Simulation summary

(11-20)-oriented NRe3 surface (No. 187), d_slab = 7.0 Å
functional: rev-vdW-DF2
remark: doubtful: it includes the strain energy of another functional's geometry
specific surface energy: 4.20 J m-2

(111)-oriented alpha-tungsten surface, d_slab = 6.4 Å
functional: EAM (force field)
specific surface energy: 2.97 J m-2
lab value: W (Im-3m): mean surface energy = 2.9 J/m²

(110)-oriented L10 CuNi surface, d_slab = 6.9 Å
functional: PET-OMat-S (machine-learned potential)
specific surface energy: 2.03 J m-2

InAl2Sb3 (Imm2), (100) surface, 6.7 Å film
functional: PET-OMat-S (machine-learned potential)
specific surface energy: 0.48 J m-2

(110)-oriented AuCo surface (No. 123), d_slab = 3.9 Å
functional: PET-OMat-S (machine-learned potential)
specific surface energy: 1.20 J m-2

(10-10)-oriented PbSSeZn surface (No. 186), d_slab = 6.8 Å
functional: PET-MAD-S 1.6 (machine-learned potential)
specific surface energy: 0.16 J m-2

(100)-oriented AlMoW surface (No. 107), d_slab = 4.8 Å
functional: r²SCAN
specific surface energy: 3.09 J m-2

(100)-oriented manganese aluminum boride MAB phase surface, d_slab = 5.8 Å
functional: SevenNet-l3i5 (machine-learned potential)
specific surface energy: 2.80 J m-2